DFT results

A (11$\bar{2}$0) slab of AlCuAg$_2$ (space group P3m1) (7.1-Å-thick slab) was studied in PBEsol, where its surface energy σ equals 1.24 J/m2.
A (0001) slab of sapphire (Al$_2$O$_3$) (10.8-Å-thick slab) was studied in SevenNet-l3i5 (machine-learned potential), where its surface energy σ equals 1.54 J/m2. In experiments on Al2O3 (R-3c), the mean surface energy is 1 J/m² (from equilibrium with liquid nickel, sessile drop).